ferroelectric orthorhombic hafnium oxide, pair made of a F substitutional on O and a Sc substitutional on Hf, charge +1, spin 1/2, on the O site with 3 Hf at a mean 2.10 Å, about C1 symmetry, nucleus: Sc with 6 O at 2.08 to 2.27 Å and 1 F at 2.15 Å, part of the defect, 2.27 Å from the atom with the most spin | PBEsol on HSE06 geometries (remark: transition-metal guests' couplings missed their lab check; a lower, rearranged state exists; the electron may be partly the host's own) | scandium-45 isotropic hyperfine constant -5.81 MHz | anisotropic hyperfine constant b of ⁴⁵Sc (A∥ = a + 2b) 0.89 MHz
α-cristobalite SiO2(101) with 4.9 single silanols per nm², band of the scissor of CH2 bonded to C and Mo (one mode per cell) at the reacting site after the step O-MoCl4* + BEt3 → O-MoEtCl3* + BEt2Cl (earlier: MoCl5 binds at O-H and loses Cl as HCl), 1.6 nm² cell | rev-vdW-DF2 (remark: such values missed their lab check in r2SCAN+rVV10; the product may have lower forms) | ω_harm 1404 cm⁻¹
a bilayer of WSiGeN4 (N-Si-N-W-N-Ge-N from the bottom) on MoSi2N4 in AbBcBbA CbBaBbC stacking, sites lettered from the bottom, anions in capitals, strained to a common lattice | rev-vdW-DF2 (remark: not checked against measurements) | calculated energy gap 1.4 eV
gas-phase dissociative ionization e⁻ + YCl2(NEt2) → YCl2⁺ + NEt2 + 2 e⁻ | ωB97M-V//ωB97X-D3(BJ) (remark: not checked against measurements) | thermodynamic energy threshold E_thr at 0 K 10.40 eV
Si(100)-(2×1), with one F on each dimer atom, C atom (in C5H2F6O2; bonded to 3 F and C; C-F 1.34 Å, C-C 1.52 Å) of reacted hexafluoroacetylacetone (enol) (inserted into a surface Si-Si bond), coverage 0.85 per nm² | PBEsol ΔSCF on r²SCAN+rVV10 geometries (remark: its lab check passed, but had no case like this; other products may be lower) | C 1s binding energy (referenced to the vacuum level of the adsorbate-free surface, calibrated to one measured line) 297.55 eV
clean α-Al2O3(0001) surface, ordered monolayer of the carboxylic acid C5H10O2 (R-COOH → RCOO* + H*, R = butyl, H* on a surface anion) | BEEF-vdW on rev-vdW-DF2 geometries (remark: not checked against measurements; a small difference, which magnifies errors) | reaction energy per additional molecule as coverage goes from 2.56 to 3.41 nm⁻² (negative if favourable) -3.1 eV | reaction energy per additional molecule as coverage goes from 3.41 to 5.11 nm⁻² (negative if favourable) -1.6 eV
reaction Ru(EtCp)(dmpd)* → Ru(cyclo[C(CH2CH3)CCHCHCH])(dmpd)* + H* on Ru(10-15) precovered with 5.9 NH per nm², 1.69 nm² cell, dmpd: 2,4-dimethylpentadienyl | r²SCAN+rVV10//rev-vdW-DF2 (remark: the same calculation in rev-vdW-DF2 missed its lab check on clean surfaces' barriers; the layer rearranges into a higher form than its reference, and a lower one may exist; the search may have missed a lower arrangement of the layer) | barrier height from the adsorbed reactant to the transition state 0.91 eV | ETS − E(gas-phase reactant) -1.47 eV
the reaction N2O* → NO* + N* on Mo(110) precovered with 2.9 (CH3)3CN per nm², 1.75 nm² cell | harmonic transition-state theory on optB88-vdW//rev-vdW-DF2 (remark: the same calculation in rev-vdW-DF2 missed its lab check on clean surfaces' barriers; an adsorbed state may be short-lived; it may split as it lands) | decadic logarithm of the forward rate coefficient in s⁻¹ at 200 °C 13.0 | decadic logarithm of the forward rate coefficient in s⁻¹ at 300 °C 13.0 | decadic logarithm of the forward rate coefficient in s⁻¹ at 400 °C 13.0
wurtzite GaN (P63mc), Fe on Ga's site next to P on N's site, charge 0, spin 5/2, about C3v symmetry, nucleus: P with 3 Ga at 2.22 Å and 1 Fe at 2.25 Å, part of the defect, 2.25 Å from the atom with the most spin | PBEsol on HSE06 geometries | net spin within the atom's Voronoi cell 0.217 electrons
the reaction Ir(acac)(CO)2* → Ir(acac)(CO)* + CO* on Ir(211) precovered with 1.6 acac per nm², 1.82 nm² cell, acac: acetylacetonate | r²SCAN+rVV10//rev-vdW-DF2 (remark: the same calculation in rev-vdW-DF2 missed its lab check on clean surfaces' barriers; the layer has a lower arrangement that the search missed; the layer rearranges into a higher form than its reference, and a lower one may exist; the search may have missed a lower arrangement of the layer) | ETS − E(gas-phase reactant) -4.07 eV | TS energy shift, covered minus clean surface, gas-referenced 1.02 eV
HfZrO4 (HZO) (Pc, #7), pair made of an Al substitutional on Hf and a W substitutional on Hf, polar orthorhombic phase, Hf and Zr in alternate (001) planes, charge 0, spin 1/2, about C1 symmetry, nucleus: O with 1 W at 1.94 Å, 1 Zr at 2.21 Å and 1 Hf at 2.24 Å, 1.94 Å from the atom with the most spin | DD-PBE0 on HSE06 geometries | isotropic ¹⁷O hyperfine constant A_iso 0.16 MHz | ¹⁷O dipolar hyperfine coupling T (A∥ = a_iso + 2T) -9.27 MHz | quadrupolar coupling constant χ of oxygen-17 3.77 MHz | net spin within the atom's Voronoi cell 0.063 electrons
monoclinic ZrO2 (P21/c), Ge on Zr's site next to a vacancy of O, charge +1, spin 1/2, on the O site with 3 Zr at a mean 2.09 Å, about C1 symmetry, nucleus: O with 1 Ge at 2.09 Å and 3 Zr at 2.15 to 2.29 Å, 2.09 Å from the atom with the most spin | PBEsol on HSE06 geometries (remark: this charge is never the stable one) | isotropic ¹⁷O hyperfine constant A_iso -64.2 MHz | ¹⁷O dipolar hyperfine coupling T (A∥ = a_iso + 2T) -14.7 MHz | quadrupolar coupling constant χ of oxygen-17 -2.77 MHz | net spin within the atom's Voronoi cell 0.102 electrons